DFT results

Compound & Space group & Method & Result & experiment \\
\hline
cubic Tc$_2$AlSi & No. 225 & r²SCAN & theoretical bandgap 0.00 eV & - \\
trigonal NaTaNbSe$_4$ & No. 156 & vdW-DF-cx & mass per unit volume 6.74 g/cm^3; energy above the lowest-energy combination of other phases 52 meV/atom; density of states at the Fermi level 0.51 per eV per atom & - \\
NaCr2O3 & R-3m & r²SCAN & magnetization M 0.00 μ_B/atom & - \\
orthorhombic RbCuCrF$_6$ & No. 62 & r2SCAN+rVV10 & incompressibility 55 GPa & - \\
Hf3Ti & R3m & r²SCAN & incompressibility 108 GPa & - \\
hexagonal Ba$_2$CaGa$_6$ & No. 191 & r²SCAN & mass per unit volume 5.08 g/cm^3; cohesion energy 3.15 eV atom⁻¹; density of states at the Fermi level 0.54 per eV per atom & - \\
CsLuSiS4 & C2/m & HSEsol & E$_{form}$ -1.53 eV atom⁻¹ & - \\
KYF4 & I41/amd & optB86b-vdW & mass per unit volume 3.76 g/cm^3 & KYF4 (phase not stated): density = 3.6 g/cm³ \\
rhombohedral RbAl$_3$TeO$_8$ & No. 166 & r2SCAN+rVV10 & modulus of elasticity in shear 33 GPa; E-modulus 83 GPa & - \\
rhombohedral TlBiSe$_2$ (thallium bismuth selenide) & No. 166 & r2SCAN+rVV10 & area-normalized exfoliation energy 21.0 meV Å⁻² & - \\
tetragonal Cs$_3$TiCl$_4$F$_2$ & No. 139 & GGA-PBE & magnetization M 0.00 μ_B/atom & - \\
rhombohedral La$_2$CoFeO$_6$ & No. 148 & r2SCAN+rVV10 & mass per unit volume 7.14 g/cm^3; energy above the lowest-energy combination of other phases -11 meV/atom; cohesion energy 6.31 eV atom⁻¹ & - \\